crystal; symmetry; case; method; remark; highest zone-center phonon frequency [cm⁻¹]
YNiAuZn; R3m, no. 160; -; HISS; without LO-TO splitting; 203
Ag3Ga; Pm-3m, no. 221; -1.6% (111) biaxial strain; PET-OMat-S (machine-learned potential); without LO-TO splitting; 165